Computed values

When AlSiCN (P3m1, No. 156) is calculated with DFT-LDA, the depth of absorption at 30.4 nm by TDDFT is 40.6 nm, the depth of absorption at 58.4 nm by TDDFT is 11.9 nm, the reflectance at 30.4 nm by TDDFT is 0.69 % and the reflectance at 58.4 nm by TDDFT is 27.4 %.